Computed values

We ran PBEsol ΔSCF on r²SCAN+rVV10 geometries on a surface Zn atom (bonded to 3 O, and to N of the adsorbate; 1.2 Å below the adsorbate-free surface's top heavy atom; one of 2 alike) beside the adsorbed product of the step OH* + NH3 → NH2* + H2O on hydroxylated wurtzite ZnO(0001), with 5.6 bridging OH per nm² (coverage 0.92 per nm²) (remark: the slab has an unscreened polarization field; the slab's own field lowers the top's lines by roughly 0.2 eV against the substrate's; its calibration, in a metal, may not carry over; the product may have lower forms) and found that its EB(Zn 2p3/2) (adsorbate-free surface E_vac = 0, calibrated to one experimental line) is 1024.19 eV.